Computed values

[r2SCAN+U fit to orders] LTO NiLa₂O₄, transition: Néel: Curie-Weiss temperature by the fit to orders = -507 K, magnon bandwidth by the fit to orders = 114 meV, magnon speed by the fit to orders = 48.2 km/s [expt.: NiLa2O4 (phase not stated): Curie-Weiss temperature -500 K (approximate, high-temperature Curie-Weiss fit, magnetic susceptibility)]
[r2SCAN+rVV10 fit to orders] Mn₂KPS [I4mm], transition: Néel: Curie-Weiss temperature by the fit to orders = -2711 K
[r2SCAN+U fit to orders] VOF2 [P4/nmm], transition: Néel: Curie-Weiss temperature by the fit to orders = -100 K, magnon bandwidth by the fit to orders = 52 meV, magnon speed by the fit to orders = 20.8 km/s
[r2SCAN+U fit to orders] MnNaF₃ [I4/mcm], transition: Néel: Curie-Weiss temperature by the fit to orders = -116 K, magnon bandwidth by the fit to orders = 12 meV, magnon speed by the fit to orders = 4.7 km/s [expt.: MnNaF3 (distorted perovskite, Pnma): Curie-Weiss temperature -117 K (from high-temperature susceptibility)]
[r2SCAN+U fit to orders] CrFeO₃ [R-3], transition: Curie: Curie-Weiss temperature by the fit to orders = -552 K, magnon bandwidth by the fit to orders = 96 meV, spin-wave stiffness by the fit to orders = 471 meV Å²
[r2SCAN fit to orders] VSrHO₂ [P4/mmm], transition: Néel: Curie-Weiss temperature by the fit to orders = -551 K, magnon bandwidth by the fit to orders = 179 meV, magnon speed by the fit to orders = 67.5 km/s
[r2SCAN+U+rVV10 fit to orders] WCl₃ [Pm-3m], transition: Néel: Curie-Weiss temperature by the fit to orders = -758 K, magnon bandwidth by the fit to orders = 121 meV, magnon speed by the fit to orders = 51.8 km/s
[r2SCAN+rVV10 fit to orders] MnLi₄O₄F [I-4], transition: Curie: Curie-Weiss temperature by the fit to orders = 17 K, magnon bandwidth by the fit to orders = 11 meV, spin-wave stiffness by the fit to orders = 14 meV Å²
[r2SCAN+U+rVV10 fit to orders] Fe₂Mn₃O₆ [C2/m], transition: Néel: Curie-Weiss temperature by the fit to orders = -817 K, magnon bandwidth by the fit to orders = 73 meV, magnon speed by the fit to orders = 24.8 km/s
[r2SCAN+U fit to orders] V₃Ra₂Cs₂F₁₂ [R-3], transition: Curie: Curie-Weiss temperature by the fit to orders = -587 K
[r2SCAN+rVV10 fit to orders] MnSrAsF [P4/nmm], transition: Néel: Curie-Weiss temperature by the fit to orders = -2563 K, magnon bandwidth by the fit to orders = 168 meV, magnon speed by the fit to orders = 30.9 km/s
[r2SCAN fit to orders] CoGeS₃ [P4₂/mcm], transition: Néel: Curie-Weiss temperature by the fit to orders = -703 K, magnon bandwidth by the fit to orders = 86 meV, magnon speed by the fit to orders = 28.6 km/s
[r2SCAN+U fit to orders] VCoSiO₅ [Cc], transition: Néel: Curie-Weiss temperature by the fit to orders = 6 K
[r2SCAN+U fit to orders] MnFeF5 [C2221], transition: Néel: Curie-Weiss temperature by the fit to orders = -372 K, magnon bandwidth by the fit to orders = 39 meV, magnon speed by the fit to orders = 11.6 km/s
[r2SCAN fit to orders] Mn₃Rb₂S₄ [Ibam], transition: Néel: Curie-Weiss temperature by the fit to orders = -1842 K
[r2SCAN+U fit to orders] Ti₂MnNiO₆ [P1], transition: Curie: Curie-Weiss temperature by the fit to orders = -48 K
[r2SCAN+U fit to orders] CoF3 [P21/c], transition: Néel: Curie-Weiss temperature by the fit to orders = -613 K, magnon bandwidth by the fit to orders = 76 meV, magnon speed by the fit to orders = 25.9 km/s
[r2SCAN+U fit to orders] Mn₄AsCl₅ [Cmmm]: Curie-Weiss temperature by the fit to orders = -175 K
[r2SCAN+U fit to orders] NiCoF6 [P21/c], transition: Curie: Curie-Weiss temperature by the fit to orders = 179 K, magnon bandwidth by the fit to orders = 104 meV, spin-wave stiffness by the fit to orders = 171 meV Å²
[r2SCAN+U fit to orders] Cs₂FeO₅P [Cc], transition: Néel: Curie-Weiss temperature by the fit to orders = -891 K, magnon bandwidth by the fit to orders = 87 meV, magnon speed by the fit to orders = 40.9 km/s
[r2SCAN+U fit to orders] rock salt CoO, transition: Néel: Curie-Weiss temperature by the fit to orders = -198 K, magnon bandwidth by the fit to orders = 68 meV, magnon speed by the fit to orders = 19.7 km/s [expt.: Curie-Weiss temperature -330 K (MgO type)]
[r2SCAN fit to orders] Na2Mn3S4 [I-42m], transition: Curie: Curie-Weiss temperature by the fit to orders = -1774 K, magnon bandwidth by the fit to orders = 250 meV
[r2SCAN+U fit to orders] MnTl₂Cl₆ [I-4], transition: Néel: Curie-Weiss temperature by the fit to orders = -168 K, magnon bandwidth by the fit to orders = 12 meV, magnon speed by the fit to orders = 9.2 km/s
[r2SCAN+U fit to orders] lanthanum orthoferrite (FeLaO₃), transition: Néel: Curie-Weiss temperature by the fit to orders = -1019 K, magnon bandwidth by the fit to orders = 91 meV, magnon speed by the fit to orders = 31.1 km/s [expt.: Curie-Weiss temperature -2000 K (very approximate, Curie-Weiss law poorly obeyed)]
[r2SCAN fit to orders] MnNa₂O₃ [C2/m], transition: Néel: Curie-Weiss temperature by the fit to orders = -91 K
[r2SCAN fit to orders] Mn₂LiKP₂ [P4/nmm], transition: Néel: Curie-Weiss temperature by the fit to orders = -2608 K
[PBE+U fit to orders] Fe₂OF₄ [P2/m], transition: Néel: Curie-Weiss temperature by the fit to orders = -1113 K, magnon bandwidth by the fit to orders = 106 meV, magnon speed by the fit to orders = 29.5 km/s
[r2SCAN+U fit to orders] Ba2BiCoO6 [I4/mmm], transition: Néel: Curie-Weiss temperature by the fit to orders = -668 K, magnon bandwidth by the fit to orders = 68 meV, magnon speed by the fit to orders = 42.9 km/s
[r2SCAN+U fit to orders] VO₂ [Pca2₁], transition: Curie: Curie-Weiss temperature by the fit to orders = 323 K, spin-wave stiffness by the fit to orders = 331 meV Å² [expt.: VO2 (rutile, P42/mnm): Curie-Weiss temperature -720 K (magnetic susceptibility)]
[r2SCAN+U fit to orders] gamma-Co₂SiO₄, transition: Curie: Curie-Weiss temperature by the fit to orders = 68 K [expt.: Co2SiO4 (orthorhombic, Pnma): Curie-Weiss temperature -65 K]
[r2SCAN+U fit to orders] FeTlF₄ [C2/c], transition: Néel: Curie-Weiss temperature by the fit to orders = -307 K, magnon bandwidth by the fit to orders = 31 meV, magnon speed by the fit to orders = 12.4 km/s
[r2SCAN+rVV10 fit to orders] VOF [P4₁2₁2], transition: Curie: Curie-Weiss temperature by the fit to orders = 291 K, magnon bandwidth by the fit to orders = 127 meV, spin-wave stiffness by the fit to orders = 134 meV Å² [expt.: VOF (rutile, P42/mnm): Curie-Weiss temperature -10 K]